## intermediate in the gas-phase exchange of ligands between HfCl4 and BH3 to give HfHCl3 and BH2Cl, spin multiplicity 1, containing both the breaking and the forming bonds
ωB97M-V//ωB97X-D3(BJ) results
remark: not checked against measurements
ΔH_298 with respect to the isolated reactants: -72.8 kJ/mol

## gas-phase adduct of AlH(CH3)2 with HCOOH preceding protonolysis to Al(HCOO)(CH3)2 and H2, 2S+1 = 1
PBE0-D3(BJ)//ωB97X-D3(BJ) results
remark: not checked against measurements
ΔH_298 with respect to the isolated reactants: -110.1 kJ/mol